Calculated properties

A surface O atom (bonded to H and Hf, and to Hf of the adsorbate; donating an H bond to O; 1.4 Å below the adsorbate-free surface's top heavy atom) beside the adsorbed product of the step O-H* + O-HfCl3* → (O)2HfCl2* + HCl (earlier: HfCl4 binds at O-H and loses Cl as HCl) on amorphous HfO$_2$ bearing 6.7 OH groups per square nanometer (coverage 0.84 per nm²) was studied in r²SCAN+rVV10 (remark: one small patch, and a learned potential made the glass; the product may have lower forms), where its bonded O–H distance equals 0.97 Å, its bonded O–Hf distance equals 2.13 Å, its substrate–adsorbate bond distance d(O–Hf) equals 2.12 Å and its H···O distance of the donated hydrogen bond equals 2.18 Å.